First-principles data

Al2Te3 in Imm2, constrained to the Ga2Te3 lattice; r2SCAN meta-GGA; elastic Debye temperature 205.6 K
Ba4AsCl5 in Immm; DFT (PBEsol); elastic Debye temperature 185.9 K
AgGa2S3Br in Cm, on the lattice of AgGa2S3I; r2SCAN meta-GGA; elastic Debye temperature 227.7 K
TiC in P63/mmc; GFN1-xTB (tight binding); elastic Debye temperature 766.8 K; vs lab value: TiC (Fm-3m): Debye temperature = 935 K (300 K)
GaIn3As3Sb in Amm2; MACE-MPA-0 (machine-learned potential); elastic Debye temperature 212.9 K
ZnPt in Pmmn, constrained to the PtAg lattice; DFT (PBEsol); elastic Debye temperature 196.6 K
TiPdS2 in P-6m2; r2SCAN meta-GGA; elastic Debye temperature 330.7 K
AlB6As7 in R3; r2SCAN meta-GGA; elastic Debye temperature 628.9 K
Ni3PdTi2HfSb4 in Pm; DFT (PBEsol); elastic Debye temperature 288.8 K
AuRbF6 in R-3; DFT (PBEsol); elastic Debye temperature 159.9 K
CuAlSiO4 in I-4; r2SCAN meta-GGA; elastic Debye temperature 460.4 K
SnSi5N8 in I-4; GFN1-xTB (tight binding); elastic Debye temperature 640.3 K
SrNa2Se2 in P-3m1; r2SCAN meta-GGA; elastic Debye temperature 266.1 K
Ga5Ru2Ba in Immm; DFT (PBEsol); elastic Debye temperature 244.3 K